With mTASK, we obtain for KAgGeCl6 in F-43m an electron effective mass of 0.67 mₑ.
Calculations on RbCsPtF6 in P312 with r2SCAN+SOC yield an electron effective mass of 3.55 mₑ.
Calculations on HfTi2Ru3Al6 in Imm2 with DFT-PBEsol (remark: doubtful) yield an electron effective mass of 0.37 mₑ.
With PBEsol+D3(BJ), we obtain for Cs2RbBr3F6 in C2/m an electron effective mass of 1.12 mₑ.
With HISS, we obtain for LaGaSe2 in Pmc2_1 an electron effective mass of 0.47 mₑ.
With DFT-PBEsol, we obtain for Sc3In2YN6 in P-3m1 an electron effective mass of 0.48 mₑ.
With r2SCAN+D3(BJ), we obtain for Ga2Si2O7 in C2/m an electron effective mass of 0.40 mₑ.
Calculations on BaZnOTe in P6_3mc with DFT (LDA) yield an electron effective mass of 0.17 mₑ.
Calculations on KSbTe2 in R3m with DFT-PBEsol yield an electron effective mass of 0.14 mₑ.
Calculations on As2S2Se in R-3m with rVV10 yield an electron effective mass of 0.15 mₑ.
Calculations on NaHgBiBr3Cl3 in P1 with DFT-PBEsol (remark: doubtful: two programs disagree under PBEsol) yield an electron effective mass of 1.35 mₑ.
Calculations on Zn3Se2Te in Imm2 with AM05 yield an electron effective mass of 0.09 mₑ.
With r2SCAN+D3(BJ)-ATM, we obtain for Fr3Cs3H2F4 in C2/m an electron effective mass of 0.44 mₑ.
With mTASK, we obtain for Ag2HgGeS2Te2 in C2 an electron effective mass of 0.12 mₑ.
Calculations on Na2LiS3 in Cm with DFT-r2SCAN yield an electron effective mass of 0.72 mₑ.
With DFT (LDA), we obtain for KAgAl2S4 in I-42m an electron effective mass of 0.27 mₑ.
With vdW-DF3-opt2, we obtain for Rb2MgC2O6 in R-3m an electron effective mass of 1.25 mₑ.
With mBEEF, we obtain for Al2PBi in I-42d (remark: doubtful) an electron effective mass of 0.34 mₑ.
Calculations on CsSr2O6I in R3 with DFT-r2SCAN yield an electron effective mass of 0.63 mₑ.
Calculations on K2TeSe3 in Cc with DFT-r2SCAN (remark: doubtful: it relaxed to a cell whose proportions differ from the given one's by over 8%) yield an electron effective mass of 1.09 mₑ.
With DFT-PBEsol, we obtain for BAl4Sb5 in I-4 (remark: doubtful) an electron effective mass of 0.32 mₑ.
Calculations on Al4Te2SeS in R3m with r2SCAN+rVV10 yield an electron effective mass of 0.45 mₑ.
Calculations on K2PdS2 in Cmc21 with DFT-HSE06 yield an electron effective mass of 0.74 mₑ.
With DFT-PBEsol, we obtain for calcium zirconate in R-3 an electron effective mass of 1.82 mₑ.